clean Al(111), reaction BCl3 → BCl2* + Cl* (dissociative adsorption), 1.10 nm² cell / RPBE//r²SCAN+rVV10 (remark: r2SCAN+rVV10 missed its lab check on barriers) / E_a from the adsorbed state 0.04 eV / ΔE_TS with reactants at infinite separation as reference 0.33 eV / reverse activation barrier E_a(rev) 0.18 eV / overall barrier height, largest energy difference between any state and a later, higher one 0.33 eV
β-Si3N4(0001) surface with 6.0 NH2 groups and 6.0 NH groups per nm², etch step (*N)2(*NH)Si(CH3) + HF(g) + H2O(g) → (*N)2(*NH)SiF + CH4(g) + H2O(g) (HF replacing CH3, with H2O as the proton's relay), 1.50 nm² cell / r²SCAN+rVV10 (remark: this method missed its lab check on barriers; a proton is already shared or passed in the adsorbed state) / E_a (from the adsorbed state) 2.06 eV
α-cristobalite SiO2(101) with a single-silanol density of 4.9 nm⁻², reaction O-ZrI3* + NH3 → O-ZrI2(NH2)* + HI (co-reactant's ligand exchange; following O-H* + ZrI4 → O-ZrI3* + HI; the grafted Zr is bonded to one O and one OH of the surface), 1.63 nm² cell / HSE06-D3(BJ)//r²SCAN+rVV10 (remark: r2SCAN+rVV10 missed its lab check on barriers) / activation energy E_a measured from the adsorbed state 1.88 eV / saddle-point energy relative to the reactant asymptote 0.74 eV / reverse barrier from the adsorbed products 0.36 eV / overall activation energy (maximum energy increase from any state to any later state, including desorption) 2.16 eV
HfF4 (100), ligand transfer F* + HCOOH → HCOO* + HF, which hands HCOO to a top Hf atom (originally bonded to 6 F), 1.52 nm² cell / HSE06-D3(BJ)//r²SCAN+rVV10 (remark: r2SCAN+rVV10 missed its lab check on barriers) / E_a from the adsorbed state 1.31 eV / saddle-point energy relative to the separated reactants -0.26 eV / reverse barrier from the adsorbed products 0.64 eV
clean (0001) face of hexagonal-phase La2O3, ligand transfer O* + Hacac → O-H* + acac*, which hands acac to a top La atom (originally bonded to 6 O), 1.20 nm² cell / r²SCAN+rVV10 (remark: not checked against measurements) / E_a from the adsorbed state 0.04 eV / saddle-point energy relative to the separated reactants -1.05 eV / barrier height for the reverse reaction 0.80 eV / maximum energy climb along the reaction path, from any state to a later one 0.04 eV
hydroxylated monoclinic ZrO2(-111), with 4.5 bridging OH per nm², reaction O-H* + AlMe2(OiPr) → O-AlMe(OiPr)* + CH4 (first ligand exchange), 1.33 nm² cell / rev-vdW-DF2//r²SCAN+rVV10 (remark: r2SCAN+rVV10 missed its lab check on barriers) / activation energy E_a measured from the adsorbed state 0.61 eV / saddle-point energy relative to the reactant asymptote -2.14 eV / reverse barrier from the adsorbed products 1.67 eV
otherwise pristine GaP(110) surface, reaction AsH2* + H* → AsH* + H2(g) (elimination from an adsorbed fragment; the group's H leaves with the other site's H) at two bonded surface atoms (Ga-AsH2 and P-H), 1.25 nm² cell / HSE06-D3(BJ)//r²SCAN+rVV10 (remark: not checked against measurements; a lower path may exist) / activation energy 1.99 eV / reverse barrier from the adsorbed products 1.22 eV
pristine (110) facet of InP, reaction SiH4(g) → SiH3* + H* (dissociative adsorption; SiH3 goes to the P atom and H to the In atom) at two top atoms that face each other across a trough (bare In and bare P), 1.47 nm² cell / RPBE//r²SCAN+rVV10 (remark: r2SCAN+rVV10 missed its lab check on barriers) / activation energy E_a measured from the adsorbed state 0.70 eV / saddle-point energy relative to the reactant asymptote 0.80 eV / reverse activation barrier E_a,r 0.55 eV / largest energy rise from any state to any later state along the reaction coordinate 0.80 eV
hydroxylated monoclinic HfO2(-111) with 2.3×10¹⁴ cm⁻² terminal and 2.3×10¹⁴ cm⁻² bridging OH groups, reaction O-Ti(OiPr)3* + H2O → O-Ti(OH)(OiPr)2* + iPrOH (co-reactant's ligand exchange; following O-H* + Ti(OiPr)4 → O-Ti(OiPr)3* + iPrOH; the grafted Ti is bonded to two O of the surface), 1.31 nm² cell / RPBE//r²SCAN+rVV10 (remark: r2SCAN+rVV10 missed its lab check on barriers; the barrier may be largely the molecule's release from another site) / E_a from the adsorbed state 1.66 eV / ΔE_TS with reactants at infinite separation as reference 1.09 eV / reverse barrier from the adsorbed products 0.20 eV
pristine NiO(100) surface, etch step SOCl2(g) → Cl (on 1 Ni) + SOCl (on 2 Ni and 1 O), with the surface's Ni-O parted (SOCl2 breaking its S-Cl bond), 1.38 nm² cell / rev-vdW-DF2//r²SCAN+rVV10 (remark: not checked against measurements; no Hubbard U; the path starts from an adduct; the saddle covers only a later part of the step; the saddle may be that of another motion) / activation energy from the initial state 0.47 eV / saddle-point energy relative to the separated reactants -1.49 eV
unpassivated clean InAs(110) surface, reaction Sb(CH3)3(g) → Sb(CH3)2* + CH3* (dissociative adsorption; Sb(CH3)2 goes to the As atom and CH3 to the In atom) at two bonded surface atoms (bare In and bare As), 1.57 nm² cell / r²SCAN+rVV10 (remark: this method missed its lab check on barriers; a higher saddle may lie on the way) / E_a from the adsorbed state 1.97 eV / ΔE_TS with reactants at infinite separation as reference 0.94 eV / reverse activation barrier E_a(rev) 1.98 eV
uncovered 4H-SiC(11-20), etch step XeF2(g) → F (on 1 Si) + XeF (on 1 C) (XeF2 breaking its Xe-F bond), 1.07 nm² cell / r²SCAN+rVV10 (remark: not checked against measurements; no saddle was found) / activation energy from the initial state 0.00 eV
LiF(100), ligand transfer F* + SiCl3(CH3) → Cl* + SiFCl2(CH3), which hands Cl to a top Li atom (originally bonded to 5 F), 1.18 nm² cell / r²SCAN+rVV10 (remark: this method missed its lab check on barriers; a lower path may exist) / E_a from the adsorbed state 0.95 eV / saddle-point energy relative to the separated reactants 0.55 eV / backward barrier from an intermediate 0.08 eV
Ge(111) capped by a monolayer of H, one on each topmost Ge, etch step (*Ge)2GeI2 + I2(g) → (*Ge)GeI3 + *GeI (I2 breaking the Ge-Ge back bond; once the site has reacted with 1 HI), 1.25 nm² cell / r²SCAN+rVV10 (remark: this method missed its lab check on barriers; a lower path may exist; other bonds change too) / E_a from the adsorbed state 1.45 eV / saddle-point energy relative to the separated reactants 0.82 eV / maximum energy climb along the reaction path, from any state to a later one 1.45 eV
bare MgO(100), reaction WF6 → WF5* + F* (dissociative adsorption), 1.41 nm² cell / HSE06-D3(BJ)//r²SCAN+rVV10 (remark: r2SCAN+rVV10 missed its lab check on barriers) / E_a from the adsorbed state 1.31 eV / ΔE_TS with reactants at infinite separation as reference -1.05 eV / reverse activation barrier E_a(rev) 2.28 eV
α-Al2O3(0001) hydroxylated to 15.3 bridging OH/nm², reaction O-WF5* + H2O → O-WF4(OH)* + HF (co-reactant's ligand exchange; following O-H* + WF6 → O-WF5* + HF; the grafted W is bonded to one O of the surface), 1.37 nm² cell / HSE06-D3(BJ)//r²SCAN+rVV10 (remark: r2SCAN+rVV10 missed its lab check on barriers) / activation energy E_a measured from the adsorbed state 1.09 eV / saddle-point energy relative to the reactant asymptote 0.42 eV